crystal	case	functional	remark	Bader atomic charge q(Ge) in the core-hole final state, hole charge counted [e]
clean Ge(100)-p(2×2) surface with asymmetric dimers	surface Ge atom (bonded to 3 Ge; 0.8 Å below the surface's top heavy atom; one of 4 alike)	r²SCAN on r²SCAN+rVV10 geometries	less sure, as electrons probably drifted into a level that the hole pulls down	-0.28